r2SCAN on HSE06 geometries predicts that a nearest-neighbor C_O–C_O pair in ordered Hf0.5Zr0.5O2 [Pc] (polar orthorhombic phase, Hf and Zr in alternate (001) planes, charge -1, spin 1/2, on the O site with 2 Hf and 2 Zr at a mean 2.19 Å and the O site with 2 Hf and 2 Zr at a mean 2.19 Å, about C1 symmetry, nucleus: Hf with 6 O at 2.04 to 2.28 Å and 1 C at 2.48 Å, 3.55 Å from the atom with the most spin, mean of 2 alike) (remark: hardly checked against measurements for such a metal; this charge is never the stable one; the orbital term is left out, and may be large; the isotropic part lacks core polarization) has an A_iso(¹⁷⁷Hf) of 73.5 MHz and a ¹⁷⁷Hf dipolar HFC A_dip (A∥ = A_iso + 2A_dip) of 5.03 MHz. DD-PBE0 on HSE06 geometries gives a nearest-neighbor Al_Hf–Li_i pair in monoclinic hafnium dioxide (charge +1, spin 1/2, about C1 symmetry, nucleus: Hf with 7 O at 2.05 to 2.23 Å, 2.2 Å from the atom with the most spin) (remark: the isotropic part lacks core polarization) an A_iso(¹⁷⁷Hf) of -22.6 MHz and a ¹⁷⁷Hf dipolar HFC A_dip (A∥ = A_iso + 2A_dip) of 0.87 MHz. DD-PBE0 on HSE06 geometries predicts that a nearest-neighbor N_O–N_O pair in zircon-type hafnium(IV) silicate (charge -1, spin 1/2, about C1 symmetry, nucleus: Hf with 7 O at 2.11 to 2.29 Å and 1 N at 2.14 Å, 2.14 Å from the atom with the most spin) (remark: this charge is never the stable one; the isotropic part lacks core polarization) has an A_iso(¹⁷⁷Hf) of -22.1 MHz and a ¹⁷⁷Hf dipolar HFC A_dip (A∥ = A_iso + 2A_dip) of 1.11 MHz.